First-principles data

When an O atom (neighbours Ga at 1.82 Å (which has 4 O), Zn at 1.86 Å (3 O), Zn at 1.88 Å (3 O); 3.32 Å from the defect) at an O vacancy (charge 0; the missing O was bonded to 1 In, 1 Ga and 1 Zn; nearest metals In at 1.7 Å, Ga at 1.7 Å, Zn at 2.4 Å, Ga at 3.0 Å and Zn at 3.7 Å) in reduced-density amorphous InGaZnO4 (ρ = 4.75 g cm⁻³) is calculated with LAK ΔSCF on r2SCAN geometries (remark: not checked against measurements; a learned potential made the glass), the oxygen 1s core-level binding energy minus its mean value in the film without defects is 0.28 eV.